Simulation summary

## atomic Cl adsorbed on Si-terminated NbSi2(10-12) precovered with 13.7 Si per nm², 1.53 nm² of surface per periodic cell
rev-vdW-DF2 results
remark: the surface itself rearranges; the layer has a lower arrangement that the search missed
minimum adsorbate–surface Cl–Si distance: 2.11 Å